With PBEsol ΔSCF on r2SCAN+rVV10 geometries, we obtain for a surface Pt atom (bonded to 9 Pt, and to F of the adsorbate; level with the adsorbate-free surface's top heavy atom; one of 2 alike) beside reacted ClF3 (split into ClF (on Pt) and 2 × F (on Pt)) on bare (111)-oriented platinum surface (0.94 nm⁻² coverage) (remark: its lab check passed, but had no case like this; other products may be lower) a Pt 4f7/2 BE (vs. EF, one-point calibration to experiment) of 71.21 eV and a XPS chemical shift of Pt 4f7/2 from the substrate component of 0.15 eV.